DFT results

Calculations on a (110)-oriented film of MgYPdAu (about 12 Å thick, with copper in place of the outermost gold) with r²SCAN yield an electronic density of states near the Fermi level (within about 0.2 eV) of 0.587 states/eV per atom.
With HSE, we obtain for the ZrAg2In (110) surface (No. 225) (film 9.5 angstroms in thickness) an electronic density of states near the Fermi level (within about 0.2 eV) of 0.525 states/eV per atom.
Calculations on the Fe4NiAl5 (110) surface (No. 123) (film 4.0 angstroms in thickness) with GGA-PBEsol (remark: doubtful) yield an electronic density of states near the Fermi level (within about 0.2 eV) of 0.756 states/eV per atom and a spin polarization around the Fermi energy of -41.26 %.
Calculations on Pd4Ag3 (No. 139) with rev-vdW-DF2 yield an electronic density of states near the Fermi level (within about 0.2 eV) of 0.931 states/eV per atom.
With GGA-PBEsol, we obtain for the U2Ir2In (100) surface (No. 127) (film 11.4 angstroms in thickness) an electronic density of states near the Fermi level (within about 0.2 eV) of 2.129 states/eV per atom and a spin polarization around the Fermi energy of 58.25 %.
With GGA-PBEsol, we obtain for the Mg2Co3Ga (10-10) surface (No. 194) (film 8.4 angstroms in thickness) an electronic density of states near the Fermi level (within about 0.2 eV) of 0.988 states/eV per atom, a spin polarization around the Fermi energy of -50.18 % and a highest spin magnetic moment among all atomic sites of 1.373 Bohr magnetons.
With HISS+SOC, we obtain for the (100) surface of Y2Pt2Sn (P4/mbm) (11.4 Å film) (remark: doubtful) an electronic density of states near the Fermi level (within about 0.2 eV) of 0.355 states/eV per atom.
Calculations on the PtCu4 (110) surface (No. 139) (film 5.8 angstroms in thickness) with GGA-PBEsol yield an electronic density of states near the Fermi level (within about 0.2 eV) of 0.445 states/eV per atom.
With GGA-PBEsol, we obtain for LaRhGe2 (No. 63) an electronic density of states near the Fermi level (within about 0.2 eV) of 0.519 states/eV per atom.
Calculations on MgNiN (P4/mmm) with GGA-PBEsol yield an electronic density of states near the Fermi level (within about 0.2 eV) of 0.602 states/eV per atom, an average Fermi velocity of 3.597 10⁵ m/s, a spin polarization around the Fermi energy of -4.06 %, a modulus of rigidity (Hill average) of 72.75 GPa, a Hill Young's modulus EH of 185.6 GPa and an elastic stiffness coefficient c11 of 183.5 GPa.
With r²SCAN, we obtain for Sc3GeN (No. 127) an electronic density of states near the Fermi level (within about 0.2 eV) of 0.814 states/eV per atom.
With DFT-LDA, we obtain for a (110)-oriented film of RhPdZnGa (about 8 Å thick, with tin in place of the outermost gallium) an electronic density of states near the Fermi level (within about 0.2 eV) of 0.302 states/eV per atom.
With GGA-PBEsol, we obtain for the (11-20) surface of BaPtZn (P63/mmc) (8.8 Å film) an electronic density of states near the Fermi level (within about 0.2 eV) of 0.417 states/eV per atom.
With GGA-PBEsol, we obtain for the (110) surface of CaMgLa2 (P4mm) (10.4 Å film) an electronic density of states near the Fermi level (within about 0.2 eV) of 1.314 states/eV per atom.
With r²SCAN, we obtain for the Fe8Al2Si (001) surface (No. 12) (film 5.3 angstroms in thickness) an electronic density of states near the Fermi level (within about 0.2 eV) of 0.506 states/eV per atom, a spin polarization around the Fermi energy of -39.37 % and a highest spin magnetic moment among all atomic sites of 2.986 Bohr magnetons.
With GGA-PBEsol, we obtain for CdHg2Te3 (No. 22) an electronic density of states near the Fermi level (within about 0.2 eV) of 0.382 states/eV per atom.